When an O vacancy with one H 2.5 Å away (charge 0; as H on metal; the missing O was bonded to 1 In, 1 Ga and 2 Zn; the metals nearest to the vacant site are Ga at 1.8 Å, Zn at 2.1 Å, In at 2.4 Å, Zn at 2.5 Å and Ga at 3.3 Å) in non-crystalline In–Ga–Zn oxide with [In]:[Ga]:[Zn] = 1:1:4 is calculated with HSE (remark: not checked against measurements; a learned potential made the glass; a separate and much higher structure than the next lower charge's), the energy measured from the midpoint of the two neighbouring charge states' energies (never thermodynamically stable if positive) is 1.00 eV.